Simulation summary

crystal  symmetry  case  method  remark  result
GeF2  P212121  Pb-on-Ge substitution, 1 out of 8  DD-RSH-CAM  -  calculated widest band gap in the vicinity of the Fermi level 6.681 eV; calculated energy gap between occupied and unoccupied states 6.681 eV
eldfellite (FeNaS2O8)  -  Ru-on-Fe substitution, 1 out of 4  r2SCAN+rVV10  not the ground state; doubtful: it includes the strain energy of another functional's geometry  substitution energy 2.45 eV
FeLa2LiO6  R-3  -  vdW-DF-C09  not the ground state  calculated widest band gap in the vicinity of the Fermi level 0.606 eV; calculated energy gap between occupied and unoccupied states 0.606 eV
Ni7Cu2  P-62m  (10-10) surface, 5.9 Å film  r2SCAN meta-GGA  -  density of states N(E) averaged over approximately EF ± 0.2 eV 0.836 states/eV per atom; spin polarization around the Fermi energy -64.59 %; maximum spin magnetic moment on a single atom 0.886 Bohr magnetons
BaCa2Br6  P-31m  (11-20) surface, 7.4 Å film  r2SCAN meta-GGA  -  VBM depth below vacuum 7.14 eV
Mn2PbCl6(11-20) surface  P-31m  d_slab = 9.7 Å  HSE06 hybrid DFT  -  VBM depth below vacuum 7.36 eV
FeLi2Br4  Cmmm  Bi-on-Fe substitution, 1 out of 4  TASK  -  cell spin magnetic moment 11 Bohr magnetons; maximum spin magnetic moment on a single atom 3.479 Bohr magnetons
ZnTa2Ti2(010) surface  Fmmm  d_slab = 8.7 Å  r2SCAN meta-GGA  -  surface energy σ 2.02 J m⁻²
SrTiNiAs2  I-4m2  (100) surface, 3.9 Å film  HSE06 hybrid DFT  -  VBM depth below vacuum 4.31 eV
AlCuSSe(010) surface  Cc  d_slab = 11.5 Å  GGA-PBEsol  -  surface energy σ 0.53 J m⁻²
Nb3S4  P63/m  C-on-S substitution (4-fold site), with 12.5% carbon  r2SCAN+SOC  -  density of states N(E) averaged over approximately EF ± 0.4 eV 0.387 states/eV per atom
CaIrSn  P-62m  (10-10) surface, 12.4 Å film  MACE-MPA-0 (machine-learned potential)  -  surface energy σ 0.96 J m⁻²
ZnAuMgBa  R3m  neutral Mg vacancy, 32-atom host supercell, chemical potentials taken from the elemental phases  r2SCAN meta-GGA  -  formation energy E_f 1.03 eV
Ag3Pt  Pm-3m  Fe-on-Pt substitution, 1 out of 8  r2SCAN meta-GGA  doubtful: the run may have ended in a false, metastable or unconverged electronic or spin state  substitution energy 1.47 eV
InPt2Hf2Sb  I-42d  -  GGA-PBEsol  doubtful  electron effective mass m* 0.74 m₀
SnPd5  R32  neutral H interstitial defect, periodic cell with 24 atoms  r2SCAN+rVV10  -  density of states N(E) averaged over approximately EF ± 0.4 eV 0.599 states/eV per atom